Calculated properties

We ran r²SCAN+rVV10 on hydroxylated MgO(111), with 13.1 bridging OH per nm², after adsorbing 1.1 HCl per nm² (0.92 nm² cell) and found that its valence-band maximum (VBM) of the upper half-slab on the absolute vacuum scale is -6.17 eV and its local LUMO energy in the slab's upper half (vacuum level as zero) is -1.59 eV. When antipolar Pbca-HfO2 with 6.25% of the host cations replaced by calcium and 3.12% of the oxygen sites left vacant to compensate (clamped to the polar phase's (001) plane at 0% biaxial strain, in its own lowest orientation, one quasi-random Hf30Ca2O62 cell) is calculated with r²SCAN+rVV10 (remark: not checked against measurements), the relative energy with respect to the ferroelectric Pca2_1 film is -19.1 meV per formula unit. We ran r2SCAN on an O atom (bonded to 3 In and 1 Ga; 3.69 Å from the defect) at an O vacancy holding one H (charge -1; as H on metal; the missing O was bonded to 1 In and 2 Ga; nearest metals Ga at 1.7 Å, Ga at 1.8 Å, In at 2.4 Å, Zn at 2.8 Å and Zn at 3.2 Å) in non-crystalline InGaZnO4 (remark: such values missed their lab check; a learned potential made the glass; metals trap two of the electrons, and in HSE06 such forms are almost never as stable as charge +1) and found that its ¹⁷O QCC (C_Q) is 3.73 MHz and its quadrupole asymmetry parameter η is 0.13. We ran r2SCAN on a manganese interstitial in zinc-blende GaP in F-43m, no. 216 and found that its d_min(Mn–P), q = +2 is 2.39 Å, its d_min(Mn–P), q = +1 is 2.33 Å and its d_min(Mn–P), q = 0 is 2.30 Å. When a Ti atom (in Cl2Ti; bonded to 2 Cl, and to 4 O of the surface) of the adsorbed product of the step TiCl3* → TiCl2* + Cl* (earlier: TiCl4 dissociates at its bond to Cl) on bare wurtzite ZnO(10-10) surface (coverage 0.75 per nm²) is calculated with r²SCAN ΔSCF on r²SCAN+rVV10 geometries (remark: not checked against measurements; the product may have lower forms; less sure, as electrons probably drifted into a level that the hole pulls down; less sure for a transition metal in a compound), the Ti 2p3/2 BE shift from Ti with 4 bonded Cl neighbors in TiCl4 vapor is -2.36 eV and the Ti 2p3/2 BE shift due to final-state effects, referenced to Ti with 4 bonded Cl neighbors in TiCl4 vapor is -1.77 eV. We ran RPBE at r²SCAN's lattice on an aluminum–zirconium defect pair (Al_Y–Zr_Y) in cubic Y2O3 in Ia-3, no. 206 (charge +1, C1 symmetry, local vibrational mode: the 2nd highest of 2 found about its light atoms, mostly of atoms other than the defect's Al) (remark: its lab check passed, but had no case like this; the structure may be metastable in r2SCAN) and found that its vibrational frequency in the harmonic approximation is 638 cm⁻¹. We ran PW6B95-D3(BJ)//ωB97X-D3(BJ) on the gas-phase ligand exchange Rh(C2H4)2(acac) + AlCl3 → Rh(C2H4)2Cl + Al(acac)Cl2 (acac: acetylacetonate) (remark: not checked against measurements) and found that its singlet TS enthalpy at 298 K with respect to the isolated reactants (step 1 of 2) is -35.9 kJ/mol. We ran r2SCAN on Ti at the Ir(111)/TaN(0001) coincidence interface with Ta-terminated WC-type TaN (one solute atom per 1.02 nm², matched at 16:13 surface cells, rotated by 13.9°, TaN strained by 2.7% and 2.7%) (remark: this method missed its lab check; an idealized interface, with no sites tried inside the TaN; the host has moments that may be an artifact; the conductor would break within itself first) and found that its Rice-Wang change in work of separation per solute atom, solute on the TaN fracture surface (negative if embrittling) is 2.30 eV and its change in Griffith work of interfacial separation due to the solute, per unit area, solute on the TaN free surface after cleavage is 0.36 J m⁻².